crystal	symmetry	method	mean specific surface energy of the Wulff polyhedron [J/m^2]	surface area fraction of the dominant form on the equilibrium crystal shape [%]	flatness of the Wulff construction	elongation of the Wulff polyhedron	Wadell sphericity of the Wulff polyhedron	formation energy ΔE_f for a 5 nm crystallite [eV/atom]
Sc2BiSe	P-6m2	r²SCAN+rVV10	0.98	36	1	1.06	0.95	-1.116